[r²SCAN with the gap of HSE06, with independent particles] AgSnF6 (silver tin fluoride) (P-1): Im(ñ) of the film at 365 nm = 0.10, film refractive index at 365 nm = 1.59
[r2SCAN meta-GGA] V-Mn-Ga compound V6MnGa (Pm-3): largest atomic magnetic moment = 2.56 Bohr magnetons, μ_0M_s = 0.02 T, magnitude of the spin polarization at the Fermi level = 1 %, energy change from FM to the most stable non-FM ordering = 129 meV per magnetic atom
[r2SCAN meta-GGA] Sr2GeO4 (P-3m1): rigidity modulus = 34 GPa, Young's modulus of elasticity = 88 GPa
[HSE06 hybrid DFT] Ta2SrSb2O9 (I4/mmm): calculated E_gap = 2.9 eV
[r²SCAN, for the best-conducting or the mean polarisation] La-Mg-Zn compound LaMg4Zn2 (P42/mnm): lowest plasmon resonance energy (max-conductivity or avg. polarization) = 11.42 eV
[r²SCAN+rVV10] PtCdBi (F-43m): formation energy per atom = -0.3 eV/atom
[HSE06+D3] BiTeCl (P63mc): volume = 31 Å³/atom
[r²SCAN+rVV10] Zr-In compound Zr3In (P4/mmm), (111) surface plane: E_vac − EF = 4.0 eV
[r²SCAN+rVV10] K3SiF7(100) surface (P4/mbm): ionization energy = 6.7 eV
[r2SCAN meta-GGA] Mn-Fe compound Mn6Fe7 (C2/m): rigidity modulus = 76 GPa, Young's modulus of elasticity = 184 GPa
[r2SCAN meta-GGA] Hf3SiC2 (P63/mmc): formation energy per atom = -1.0 eV/atom
[HSE06 hybrid DFT] SnZnAg2Te3Se (Cm): calculated E_gap = 0.4 eV
[PBE0] CaLu2O4 (calcium lutetium oxide) (Cmcm): calculated minimum direct band gap = 5.74 eV, calculated Eg^SOC = 5.51 eV, ρ_calc = 8.01 g/cc, formation energy ΔEcp relative to the most competing phases = 56 meV/atom; vs expt.: CaLu2O4 (CaFe2O4 type, Pnma): density = 8.09 g/cm³ (single crystal, X-ray diffraction)
[r²SCAN+rVV10] ZrNb2H6 (zirconium niobium hydride) (Immm): ρ_calc = 6.36 g/cc, formation energy ΔEcp relative to the most competing phases = 9 meV/atom, crystal binding energy relative to isolated atoms = 4.13 eV/atom, DOS(EF) = 0.26 per eV per atom
[r2SCAN meta-GGA] SrTi2O5 (Pmmn): r2SCAN-BTE phonon thermal conductivity at 300 K, maximised over all directions = 10.96 W m-1 K-1
[the Bethe-Salpeter equation for an X-ray absorption spectrum (on r²SCAN's bands)] Tl4Mg3F10 (thallium magnesium fluoride) (I4/mmm) (remark: at one of F's 4 sites): BSE-calculated cross-section σ at the first peak of the fluorine K-edge NEXAFS spectrum = 0.90 Mb